TlAgMnSnBr6 in R3
functional: PBEsol+SOC
net magnetization: 0.50 Bohr magnetons per atom

iron thallium selenide (Fe2TlSe2) in I4/mmm
functional: TM
net magnetization: 1.11 Bohr magnetons per atom

NpOS in P4/nmm, (100) facet, 7.5 Å film
functional: PBEsol
net magnetization: 1.00 Bohr magnetons per atom

rubidium cobalt oxide (RbCo3O6) in C2/m
functional: PBEsol
net magnetization: 0.20 Bohr magnetons per atom

intermetallic MnPd4 in I4/m, (001) facet, 5.9 Å film
functional: HLE17
remark: not the ground state
net magnetization: 1.02 Bohr magnetons per atom

CrZrTaC3 in Imm2, (010) surface, 4.5 Å film
functional: r2SCAN
net magnetization: 0.47 Bohr magnetons per atom

gadolinium iron carbide (GdFeC2) in Amm2
functional: HISS
net magnetization: 2.27 Bohr magnetons per atom

hexagonal gadolinia in P-3m1
functional: LDA
net magnetization: 2.80 Bohr magnetons per atom

intermetallic Hf3TiMn3Ir in Pmmm
functional: HISS
remark: doubtful: the cells may be in different spin or electronic states, so their differences needn't come from the stated change
net magnetization: 0.12 Bohr magnetons per atom

intermetallic FeCo4 in I4/m
functional: r2SCAN
net magnetization: 2.10 Bohr magnetons per atom
expt.: Fe0.2Co0.8 (alloy): saturation moment per atom = 1.95 μB

intermetallic VFe2Pt3, film, in (110) orientation,, about 8 Å thick ({110} on the underlying tetragonal axes)
functional: BEEF-vdW
net magnetization: 1.11 Bohr magnetons per atom

intermetallic Ni2AuCu in P4mm
functional: PBEsol
net magnetization: 0.22 Bohr magnetons per atom

iron nickel oxide (FeNi2O4) in Fd-3m
functional: r2SCAN
remark: doubtful: two programs disagree under PBEsol
net magnetization: 1.14 Bohr magnetons per atom

intermetallic Mn2NiAl3 in P4/mmm, (110) facet, 7.8 Å film
functional: WC
net magnetization: 0.97 Bohr magnetons per atom

iron cobalt silicide (FeCoSi) in P-62m
functional: r²SCAN+SOC
net magnetization: 1.02 Bohr magnetons per atom

intermetallic Ti4MnCo5 in P4/mmm, (110) facet, 4.2 Å film
functional: r2SCAN
remark: doubtful
net magnetization: 0.52 Bohr magnetons per atom